First-principles data

| Formula | System | Method | V_rel (q = 0) [Å^3] | Minimum dE_f/dε over defect orientations for biaxial tensile strain in the (001) plane, charge state 0 [meV/%] | Maximum dE_f/dε over defect orientations for biaxial tensile strain in the (001) plane, charge state 0 [meV/%] | Minimum ∂E_form/∂ε over orientations, uniaxial tension along [110] with lateral relaxation, charge state 0 [meV/%] | dE_f/dε for uniaxial stress ∥ [110] (ε > 0 in tension, q = 0, max. over orientations) [meV/%] |
|---|---|---|---|---|---|---|---|
| As1 Ga1 | tellurium-carbon pair (Te_As–C_As), in its lowest form at each charge | DD-r2SCAN | -14.6 | 70 | 82 | 27 | 42 |